Calculated properties

Compound  Symmetry  Case  lab value  Method  Remark  E_vac − E_F [eV]
MnAu4Ag  P4/mmm  (101) surface, 6.3 Å film  -  vdW-DF-C09  not the ground state  4.69
Hf2RuRh  P4/mmm  (110) surface, 9.1 Å film  -  DFT-HSE06  -  4.28
SeTeZr  -  neutral Te-site vacancy (V(Te)) in a sheet, 48-atom cell  -  DFT-PBEsol  doubtful  4.89
AsPd2Te  -  (11-20) slab, about 8 Å thick, with S for the outermost Te  -  DFT-PBEsol  -  5.06
(100)-oriented tetragonal NiV8 surface  I4/mmm  17.4 Å film  -  DFT (LDA)  doubtful: the cells may be in different spin or electronic states, so their differences needn't come from the stated change  3.52
SrCa2Zn2  Cmmm  (100) surface, 8.8 Å film  -  DFT-HSE06  -  2.77
(10-10)-oriented hexagonal In2MgP2 surface  P6_3/mmc  13.6 Å film  -  DFT (LDA)  -  4.90
Ti3Ru2Sn3  P-62m  (10-10) surface, 18.8 Å film  -  DFT-PBEsol  -  4.23
CoNi2Al4  R-3m  (0001) surface, 12.9 Å film  -  HISS  -  4.46
(101)-oriented tetragonal CuOPTh surface  P4/nmm  10.5 Å film  -  DFT-r2SCAN  -  3.97
(110)-oriented tetragonal Pd3Pt5 surface  P4/mmm  5.9 Å film  -  optB88-vdW  -  5.70
(0001)-oriented hexagonal In3ScTi3 surface  P6_3/m  9.4 Å film  -  DFT-HSE06  -  4.14
rock-salt SnSe  Fm-3m  (110) surface, 14.7 Å film  SnSe (Pnma): work function = 3.9 eV  MS1  -  4.17
(10-10)-oriented hexagonal AlCu2Hf surface  P6_3/mmc  10.8 Å film  -  BEEF-vdW  -  4.08
(010)-oriented monoclinic NTaV2 surface  C2/m  6.5 Å film  -  DFT-PBEsol  -  4.41
(010)-oriented monoclinic CNbV surface  C2/m  9.0 Å film  -  DFT-PBEsol  -  3.50
(010)-oriented orthorhombic Al2Fe3 surface  Fdd2  6.1 Å film  -  DFT-PBEsol  doubtful: the cells may differ in a second way, such as a distortion that only some of them made, so their differences needn't come from the stated change  4.49
(100)-oriented orthorhombic Al5AsP2Sb2 surface  Imm2  6.1 Å film  -  DFT-PBEsol  doubtful  5.15
(110)-oriented monoclinic Mo3Nb2W6 surface  C2/m  4.4 Å film  -  DFT-r2SCAN  -  4.28
(001)-oriented orthorhombic TbZn3 surface  Pnma  4.9 Å film  -  DFT-PBEsol  -  3.08
(010)-oriented monoclinic Ca2Cu2Ga surface  C2/c  8.3 Å film  -  HSEsol  -  3.08
(10-11)-oriented rhombohedral Au2InMg4 surface  R-3m  11.9 Å film  -  rev-vdW-DF2  -  3.89
Fe4Zn3  -  (001) slab, about 10 Å thick ({100} on the underlying cubic axes)  -  DFT-r2SCAN  doubtful  4.15
(010)-oriented orthorhombic CrMo surface  Cmmm  10.7 Å film  -  DFT-PBEsol  -  4.66
Au5Sc  -  (010) slab, about 8 Å thick, with Ni for the outermost Au  -  DFT-PBEsol  -  4.03
(110)-oriented tetragonal AgCa3In2 surface  P4/mmm  10.5 Å film  -  vdW-DF3-opt2  -  3.30
(010)-oriented monoclinic PdPtSe3Te surface  Pc  18.0 Å film  -  MGGAC  -  4.95
(10-10)-oriented hexagonal AsHfRh surface  P-62m  5.7 Å film  -  DFT-PBEsol  -  3.89
(010)-oriented monoclinic HfN6Sc5 surface  C2/m  14.2 Å film  -  r2SCAN+SOC  -  2.10
Sc6SiSe5  -  (010) film, about 12 Å thick ({110} on the underlying cubic axes)  -  DFT-r2SCAN  -  2.96
rhombohedral Ag2Cl6Rh  R-3  2D sheet, 1 layer  -  BEEF-vdW  -  7.06
(001)-oriented cubic NTa3Zn2 surface  P4_132  3.5 Å film  -  DFT-r2SCAN  doubtful: the k-mesh, or the interpolation on it, may be too coarse  3.99